Calculations on interstitial O in NiAl in Pm-3m (another low site, O next to 3 Al and 2 Ni, 1.47 Å from the nearest ideal Ni site) with r2SCAN+rVV10 on rescaled r2SCAN geometries (remark: not checked against measurements) yield a relative energy (above r2SCAN's most stable site, which has O next to 2 Al and 2 Ni; without zero-point energy) of 0.05 eV. With RPBE on rescaled r2SCAN geometries, we obtain for an O interstitial in orthorhombic TiSi in Pnma, No. 62 (another low-lying interstitial site, oxygen adjacent to 4 titanium and 2 silicon atoms, 1.91 Å from the nearest titanium position in the perfect crystal) (remark: not checked against measurements) a relative energy (above r2SCAN's most stable site, which has O next to 1 Si and 3 Ti; without zero-point energy) of 0.03 eV. Calculations on a C interstitial in tetragonal Ti₂N in P4₂/mnm, No. 136 (a further low-energy defect structure, 6 Ti adjacent to the C atom, which lies 1.78 Å from the closest ideal Ti site) with PBEsol on rescaled r2SCAN geometries (remark: not checked against measurements; the lowest interstitial has a host atom off its site, which may take a high barrier to reach) yield a relative energy (above r2SCAN's most stable site, which has C next to 6 Ti, host N displaced off the lattice sites; without zero-point energy) of 0.01 eV.